Computed values

We ran HSE06 on r2SCAN geometries on a Zn atom (bonded to 4 O; 3.45 Å from the defect) at interstitial H (charge +1; as a hydroxyl; nearest metals Zn at 2.4 Å, Zn at 2.6 Å, Zn at 2.6 Å, Zn at 2.6 Å and Zn at 2.7 Å) in amorphous oxide of Ga and Zn in the atomic ratio 1:5 (remark: such values missed their lab check; a learned potential made the glass) and found that its ⁶⁷Zn quadrupolar coupling constant C_Q is 36.2 MHz.
When a Zn atom (bonded to 4 O; 3.56 Å from the defect) at an O vacancy (charge +2; the missing O was bonded to 1 In and 3 Zn; nearest metals Zn at 2.0 Å, Zn at 2.0 Å, Zn at 2.3 Å, In at 2.4 Å and In at 3.3 Å) in amorphous In-Ga-Zn oxide (In:Ga:Zn = 1:1:2) is calculated with r2SCAN (remark: such values missed their lab check; a learned potential made the glass; includes a lasting rearrangement of the glass), the ⁶⁷Zn quadrupolar coupling constant C_Q is 12.8 MHz and the quadrupole asymmetry parameter η is 0.84.
We ran r2SCAN on a Zn atom (bonded to 4 O; 3.96 Å from the defect) at interstitial H (charge +1; as a hydroxyl; nearest metals Zn at 2.5 Å, Ga at 2.6 Å, In at 2.6 Å, Zn at 2.9 Å and In at 3.1 Å) in a-InGaZnO₄ cooled at a rate of 270 × 10¹² K/s (remark: such values missed their lab check; a learned potential made the glass; the sign means little, as η is near 1) and found that its ⁶⁷Zn quadrupolar coupling constant C_Q is -26.7 MHz and its quadrupole asymmetry parameter η is 0.90.
We ran r2SCAN on a Zn atom (bonded to 4 O; 3.47 Å from the defect) at an O vacancy holding one H (charge -1; as H on metal; the missing O was bonded to 1 In, 1 Ga and 2 Zn; nearest metals Ga at 1.7 Å, Zn at 2.1 Å, In at 2.5 Å, Zn at 2.9 Å and Zn at 3.5 Å) in a-InGaZnO (In:Ga:Zn = 4:2:3) (remark: such values missed their lab check; a learned potential made the glass; it may ionize in a larger cell; metals trap two of the electrons, and in HSE06 such forms are almost never as stable as charge +1; the sign means little, as η is near 1) and found that its ⁶⁷Zn quadrupolar coupling constant C_Q is 5.0 MHz and its quadrupole asymmetry parameter η is 0.93.
We ran HSE06 on r2SCAN geometries on a Zn atom (bonded to 4 O; to 5 O without the defect; 3.49 Å from the defect) at interstitial H (charge -1; as H on metal; nearest metals In at 1.8 Å, In at 2.5 Å, In at 2.9 Å, Zn at 3.3 Å and Zn at 3.5 Å) in a-InGaZnO (In:Ga:Zn = 4:1:1) (remark: such values missed their lab check; a learned potential made the glass; usually not the lowest form at this charge; includes a lasting rearrangement of the glass) and found that its ⁶⁷Zn quadrupolar coupling constant C_Q is -22.9 MHz.
When a Zn atom (bonded to 4 O; 3.37 Å from the defect) at interstitial H (charge -1; as H on metal; nearest metals Zn at 1.6 Å, Zn at 2.0 Å, Zn at 2.5 Å, Zn at 2.7 Å and Zn at 3.1 Å) in a-InGaZnO (In:Ga:Zn = 1:1:4) is calculated with LAK on r2SCAN geometries (remark: such values missed their lab check; a learned potential made the glass; usually not the lowest form at this charge), the ⁶⁷Zn quadrupolar coupling constant C_Q is 12.7 MHz.
We ran r2SCAN on a Zn atom (bonded to 4 O at 1.89 to 2.07 Å) (the higher in coupling of 2 such) in amorphous In-Ga-Zn oxide (In:Ga:Zn = 2:1:1) (defect-free, quenched sample 7) (remark: such values missed their lab check; a learned potential made the glass) and found that its ⁶⁷Zn quadrupolar coupling constant C_Q is 27.2 MHz and its quadrupole asymmetry parameter η is 0.66.
When a Zn atom (bonded to 4 O; 3.03 Å from the defect) at interstitial H (charge +1; as a hydroxyl; nearest metals Zn at 2.5 Å, In at 2.7 Å, Zn at 2.8 Å, Ga at 3.0 Å and Zn at 3.0 Å) in a-InGaZnO (In:Ga:Zn = 1:3:2) is calculated with r2SCAN (remark: such values missed their lab check; a learned potential made the glass), the ⁶⁷Zn quadrupolar coupling constant C_Q is 18.9 MHz and the quadrupole asymmetry parameter η is 0.00.
When a Zn atom (bonded to 4 O; 3.46 Å from the defect) at an O vacancy holding two H (charge +2; as one H on metal and a hydroxyl; the missing O was bonded to 1 Ga and 3 Zn; nearest metals Ga at 1.7 Å, Zn at 2.0 Å, Zn at 2.1 Å, Zn at 2.4 Å and Ga at 3.3 Å) in amorphous In-Ga-Zn oxide (In:Ga:Zn = 1:3:6) is calculated with HSE06 on r2SCAN geometries (remark: such values missed their lab check; a learned potential made the glass; includes a lasting rearrangement of the glass), the ⁶⁷Zn quadrupolar coupling constant C_Q is 18.7 MHz.
When a Zn atom (with a share of the trapped electrons; neighbours O at 2.00, 2.03 and 2.10 Å; nearest metal Zn at 2.52 Å; 2.41 Å from the defect) at interstitial H (charge -1; as a hydroxyl; nearest metals Zn at 2.2 Å, Zn at 2.4 Å, Zn at 2.4 Å, Zn at 2.4 Å and Zn at 2.4 Å) in amorphous oxide of In and Zn in the atomic ratio 1:3 is calculated with LAK on r2SCAN geometries (remark: such values missed their lab check; a learned potential made the glass; it may ionize in a larger cell; metals trap two of the electrons, and in HSE06 such forms are almost never as stable as charge +1), the ⁶⁷Zn quadrupolar coupling constant C_Q is -15.2 MHz and the quadrupole asymmetry parameter η is 0.83.
When a Zn atom (bonded to 5 O; to 4 O without the defect; 2.97 Å from the defect) at interstitial H (charge -1; as a hydroxyl; nearest metals Ga at 2.4 Å, Zn at 2.7 Å, Ga at 2.8 Å, Zn at 2.8 Å and Zn at 3.0 Å) in a-InGaZnO (In:Ga:Zn = 3:1:1) is calculated with HSE06 on r2SCAN geometries (remark: such values missed their lab check; a learned potential made the glass; it may ionize in a larger cell; metals trap two of the electrons, and in HSE06 such forms are almost never as stable as charge +1; includes a lasting rearrangement of the glass), the ⁶⁷Zn quadrupolar coupling constant C_Q is 26.1 MHz.
We ran LAK on r2SCAN geometries on a Zn atom (with a share of the trapped electrons; neighbours O at 1.96, 2.06 and 2.07 Å; nearest metal In at 2.62 Å; 2.63 Å from the defect) at interstitial H (charge -1; as a hydroxyl; nearest metals Zn at 2.3 Å, Zn at 2.6 Å, Zn at 2.6 Å, Zn at 2.6 Å and Zn at 2.7 Å) in amorphous In-Zn oxide (In:Zn = 1:2) (remark: such values missed their lab check; a learned potential made the glass; it may ionize in a larger cell; metals trap two of the electrons, and in HSE06 such forms are almost never as stable as charge +1) and found that its ⁶⁷Zn quadrupolar coupling constant C_Q is 23.5 MHz and its quadrupole asymmetry parameter η is 0.55.
When a Zn atom (bonded to 4 O; 3.16 Å from the defect) at interstitial H (charge -1; as a hydroxyl; nearest metals Zn at 2.5 Å, Zn at 2.6 Å, Zn at 2.7 Å, In at 2.8 Å and Zn at 3.0 Å) in amorphous oxide of In and Zn in the atomic ratio 1:1 is calculated with HSE06 on r2SCAN geometries (remark: such values missed their lab check; a learned potential made the glass; it may ionize in a larger cell; metals trap two of the electrons, and in HSE06 such forms are almost never as stable as charge +1; includes a lasting rearrangement of the glass), the ⁶⁷Zn quadrupolar coupling constant C_Q is 22.8 MHz.
When a Zn atom (bonded to 4 O; 3.50 Å from the defect) at an O vacancy holding one H (charge +1; as H on metal; the missing O was bonded to 1 In, 1 Ga and 2 Zn; nearest metals Zn at 1.9 Å, In at 2.0 Å, Ga at 2.9 Å, Zn at 3.5 Å and Zn at 3.6 Å) in a-InGaZnO (In:Ga:Zn = 5:1:6) is calculated with HSE06 on r2SCAN geometries (remark: such values missed their lab check; a learned potential made the glass; includes a lasting rearrangement of the glass), the ⁶⁷Zn quadrupolar coupling constant C_Q is 26.6 MHz.
We ran r2SCAN on a Zn atom (bonded to 4 O; to 5 O without the defect; 3.82 Å from the defect) at an O vacancy holding one H (charge -1; as H on metal; the missing O was bonded to 3 Ga; nearest metals Ga at 1.8 Å, Ga at 2.2 Å, Ga at 2.4 Å, Ga at 2.8 Å and Zn at 3.2 Å) in a-InGaZnO (In:Ga:Zn = 1:4:1) (remark: such values missed their lab check; a learned potential made the glass; it may ionize in a larger cell; metals trap two of the electrons, and in HSE06 such forms are almost never as stable as charge +1) and found that its ⁶⁷Zn quadrupolar coupling constant C_Q is -9.4 MHz and its quadrupole asymmetry parameter η is 0.41.
We ran r2SCAN on a Zn atom (bonded to 5 O; 3.03 Å from the defect) at interstitial H (charge +1; as a hydroxyl; nearest metals Ga at 2.3 Å, Ga at 2.5 Å, Ga at 2.5 Å, In at 2.6 Å and Zn at 3.0 Å) in a-InGaZnO (In:Ga:Zn = 2:2:1) (remark: such values missed their lab check; a learned potential made the glass) and found that its ⁶⁷Zn quadrupolar coupling constant C_Q is 12.6 MHz and its quadrupole asymmetry parameter η is 0.81.
When a Zn atom (bonded to 4 O at 1.93 to 2.06 Å) in amorphous oxide of Ga and Zn in the atomic ratio 2:1 (defect-free, quenched sample 1) is calculated with HSE06 on r2SCAN geometries (remark: such values missed their lab check; a learned potential made the glass), the ⁶⁷Zn quadrupolar coupling constant C_Q is 16.2 MHz.
We ran HSE06 on r2SCAN geometries on a Zn atom (bonded to 4 O; 3.37 Å from the defect) at an O vacancy (charge 0; the missing O was bonded to 3 In; nearest metals In at 1.4 Å, In at 2.1 Å, In at 2.4 Å, In at 3.3 Å and In at 3.3 Å) in amorphous In-Zn oxide (In:Zn = 2:1) (remark: such values missed their lab check; a learned potential made the glass) and found that its ⁶⁷Zn quadrupolar coupling constant C_Q is 9.8 MHz.
We ran LAK on r2SCAN geometries on a Zn atom (bonded to 4 O; 3.71 Å from the defect) at an O vacancy holding two H (charge +2; as one H on metal and a hydroxyl; the missing O was bonded to 3 In and 1 Ga; nearest metals Ga at 1.8 Å, In at 2.3 Å, In at 2.5 Å, In at 2.5 Å and Ga at 3.6 Å) in a-InGaZnO (In:Ga:Zn = 2:1:2) (remark: such values missed their lab check; a learned potential made the glass; the sign means little, as η is near 1) and found that its ⁶⁷Zn quadrupolar coupling constant C_Q is -24.4 MHz.